First-principles data

We ran r²SCAN on the (110) surface of La5P4S in I4/mmm (11.9 Å film) and found that its electron work function is 2.95 eV.